crystal  case  theory  Bader charge of the reacting W atom at the transition state [e]  Bader charge of the reacting Mo atom at the transition state [e]  Bader charge of the reacting C atom at the transition state [e]
W(110) (clean surface)  reaction Mo(CO)6 → Mo(CO)5* + CO* at a full inhibitor layer of benzenethiol (bound by PhSH → C6H5* + S* + ½ H2; 2.0 per nm²), 1.48 nm² supercell  r²SCAN+rVV10  0.21  1.45  0.67